compound  space group  method  calculated band gap [eV]
KCd2Zn2As2P  R-3m  DFT-HSE06  0.9
FrAmS2  R-3m  DFT-HSE06  1.4
SrAg2NpCl8  P-1  DFT-HSE06  2.4
Cs3CrH6  Fm-3m  DFT-HSE06  4.4
NaPaF6  Fm-3m  DFT-HSE06  7.0
La2Mg4RuPt  Amm2  DFT-r2SCAN  0.0
K2HfTiO5  Cmc2_1  DFT-r2SCAN  4.1
SrAg2InSe4  I-42m  r2SCAN+rVV10  0.0
SrCuN  P4_2/mmc  DFT-HSE06  0.6
MgP  P4_2/mnm  DFT-HSE06  1.3
CaMnAgP  P4/nmm  DFT-HSE06  0.0
Lu2Au2Sn  P4_2/mnm  DFT-HSE06  0.0